## orthorhombic Nb3VS8 (space group Imm2, #44)
HSE06+D3(BJ) results
remark: doubtful: it includes the strain energy of another functional's geometry
mixing energy relative to NbS2 and VS2 in the P63/mmc structure: -16.68 meV/atom